| Compound | System | Theory | Remark | Result |
|---|---|---|---|---|
| clean Ru(0001) | O atom (in C4O4W; bonded to C; one of 2 alike) of the adsorbed product of the step W(CO)5* → W(CO)4* + CO* (earlier: W(CO)6 dissociates at its bond to CO), coverage 0.99 per nm² | r2SCAN on r2SCAN+rVV10 geometries | the product may have lower forms; a charge-transfer final state, so the main line may lie higher | Bader atomic charge q(O) in the core-hole final state, hole charge counted -0.72 e; Bader electrons gained by the adsorbate upon core-hole creation (overestimates the charge transfer) 0.92 |
| Si(110) slab with every first-layer Si singly terminated by H | O atom (in Cl2HMoO2; bonded to Mo, and to Si of the surface) of reacted MoO2Cl2 (turned into Cl2HMoO2 (with H from the slab, on Si)), coverage 0.80 per nm² | r2SCAN on r2SCAN+rVV10 geometries | other products may be lower | atoms-in-molecules (AIM) charge on O in the ground state -1.29 e |